{"formula": "low-cristobalite SiO2(101) (single-silanol coverage: 4.9 nm⁻²)", "case": "band of the Si-O stretch of OH bonded to Hf and Si (mixed with the torsion of OH bonded to Si; 2 modes per cell) at the reacting site before the step Hf-O-H* + SiCl4 → Hf-O-SiCl3* + HCl (earlier: HfCl4 binds at O-H and loses Cl as HCl, then H2O replaces the grafted group's Cl with OH, releasing HCl (three times)), simulation cell of 1.6 nm²", "xc": "PBEsol", "remark": "not checked against measurements; rough, from few k-points", "infrared intensity (per cell, summed over both in-plane directions) [km/mol]": 320}